DFT results

When Sn2PbCaO6 (P4/mmm) is calculated with DFT-PBEsol (remark: doubtful), the hole mass (harmonic mean over directions) is 1.186 m_e.